Calculated properties

Formula; Symmetry; System; Method; Mean electron mass [electron masses]
Al2AsInP2; I-4m2; on the lattice of InAl2P2Sb; DFT (PBEsol); 0.09
rock-salt SrTe; -; at 0.5 GPa; DFT (PBEsol); 0.33